Simulation summary

Within PBEsol, CuFeCoSnGe (space group No. 51) (moments alternating up-down-up-down) is found to have a mean nearest-neighbour distance of 2.465 Å.

Within r2SCAN, LaBiSc2O6 (lanthanum bismuth scandium oxide) (space group No. 31) (same cell size and shape as LaBiIn2O6) is found to have a mean nearest-neighbour distance of 2.178 Å and an average of the 6 shortest interatomic distances from the Sc site of 2.163 Å.

Within HSE06+D3, HfTeHI (space group No. 160) (strained +4.5% in shear between [1-100] and [0001]) is found to have a mean nearest-neighbour distance of 2.517 Å, a shortest Hf nearest-neighbour distance of 2.145 Å and a longest Hf bond length in the first coordination shell of 2.148 Å.

Within r2SCAN, V6W (space group R-3) (on the lattice of Ta6W) is found to have a mean nearest-neighbour distance of 2.763 Å and an average of the 14 shortest interatomic distances from the V site of 3.045 Å.